According to GGA-PBEsol, orthorhombic Mn2IrCo2NiAl2 in Imma, orthorhombic has a net spin moment of 1.1 μ_B/atom.